With rev-vdW-DF2, we obtain for SiF₂ on a distorted clean cubic TaN(100) surface (molecularly adsorbed at 0.65 per nm²) (remark: the thin slab distorts; the surface is metastable, as it has a lower form; a bond of the surface opens) a shortest bond from adsorbate Si to surface N of 1.67 Å.